the gas-phase protolysis TiI4 + (CH3)2NNH2 → Ti(CH3N(CH3)NH)I3 + HI by transition-state theory with Eckart tunneling on ωB97M-V//ωB97X-D3(BJ) (remark: this method missed its lab check on rates; overstated, as the saddle lies below the reactants) => log10 of the reaction probability per collision (100 °C, high-pressure limit) -5.4, log10 of the reaction probability per collision (200 °C, high-pressure limit) -5.5, log10 of the reaction probability per collision (300 °C, high-pressure limit) -5.6, log10 of the reaction probability per collision (400 °C, high-pressure limit) -5.6
bare Ru(0001), reaction TiI4 → TiI3* + I*, 1.01 nm² cell, gas at 10 Pa by transition-state theory on rev-vdW-DF2//r2SCAN+rVV10 (remark: this method missed its lab check on sticking probabilities; a lower path may exist) => log10 of the reaction probability per collision (250 °C) 0.0